DFT results

β-Si$_{3}$N$_{4}$(0001) with surface group densities of 6.0 nm⁻² (OH) and 6.0 nm⁻² (NH), full inhibitor layer of bis(dimethylamino)dimethylsilane (bound by SiMe2(NMe2)2 + H* → SiC4H12N* + C2H7N), supercell area 1.50 nm², surface density 2.0 molecules per nm² by HSE06-D3(BJ)//r²SCAN+rVV10 (remark: r2SCAN+rVV10 missed its lab check on layers' densities and losses; the slab has a lower form) => mean reaction energy per molecule -1.22 eV, reaction energy of putting back the most weakly held molecule -1.39 eV
bare tungsten(110), full inhibitor layer of pyridine (bound by pyridine → C5H4N* + ½ H2), supercell area 1.48 nm², surface density 4.7 molecules per nm² by optB88-vdW//r²SCAN+rVV10 (remark: r2SCAN+rVV10 missed its lab check on layers' densities and losses) => mean reaction energy per molecule -1.68 eV, reaction energy of putting back the most weakly held molecule -1.38 eV
bare copper(111), full inhibitor layer of methanesulfonic acid (bound by MeSO3H → CH3SO3* + ½ H2), supercell area 1.48 nm², surface density 5.4 molecules per nm² by rev-vdW-DF2//r²SCAN+rVV10 (remark: r2SCAN+rVV10 missed its lab check on layers' densities and losses) => mean reaction energy per molecule -0.82 eV, reaction energy of putting back the most weakly held molecule -0.65 eV
bare molybdenum(110), full inhibitor layer of 2,2,6,6-tetramethyl-3,5-heptanedione (enol) (bound by Hthd → C11H19O2* + ½ H2), supercell area 1.54 nm², surface density 1.3 molecules per nm² by rev-vdW-DF2//r²SCAN+rVV10 (remark: r2SCAN+rVV10 missed its lab check on layers' densities and losses) => mean reaction energy per molecule -3.43 eV, reaction energy of putting back the most weakly held molecule -3.42 eV
OH-terminated amorphous HfO$_{2}$ (6.7 OH nm⁻²), full inhibitor layer of (diethylamino)trimethylsilane (bound by SiMe3(NEt2) + H* → SiC3H9* + C4H11N), supercell area 1.19 nm², surface density 2.5 molecules per nm² by r²SCAN+rVV10 (remark: this method missed its lab check on layers' densities and losses; one patch of a glass that a learned potential made) => mean reaction energy per molecule -0.99 eV, reaction energy of putting back the most weakly held molecule -0.81 eV
OH-terminated amorphous SiO$_{2}$ (4.1 OH nm⁻²), full inhibitor layer of p-toluidine (bound by toluidine + OH* → C7H8N* + H2O), supercell area 1.45 nm², surface density 3.4 molecules per nm² by r²SCAN+rVV10 (remark: this method missed its lab check on layers' densities and losses; one patch of a glass that a learned potential made; the full layer is unfavourable at 200 °C and 100 Pa; the slab has a lower form; this layer may not form) => mean reaction energy per molecule 0.14 eV, reaction energy of putting back the most weakly held molecule 0.08 eV
OH-terminated amorphous Al$_{2}$O$_{3}$ (7.2 OH nm⁻²), full inhibitor layer of (diethylamino)trimethylsilane (bound by SiMe3(NEt2) + H* → SiC3H9* + C4H11N), supercell area 1.11 nm², surface density 2.7 molecules per nm² by r²SCAN+rVV10 (remark: this method missed its lab check on layers' densities and losses; one patch of a glass that a learned potential made; the slab has a lower form; this layer may not form) => mean reaction energy per molecule -1.12 eV, reaction energy of putting back the most weakly held molecule -1.02 eV
pristine TiN(100), full inhibitor layer of ethanethiol (bound by EtSH → C2H5S* + ½ H2), supercell area 1.78 nm², surface density 5.0 molecules per nm² by RPBE//r²SCAN+rVV10 (remark: r2SCAN+rVV10 missed its lab check on layers' densities and losses) => mean reaction energy per molecule -0.21 eV, reaction energy of putting back the most weakly held molecule 0.33 eV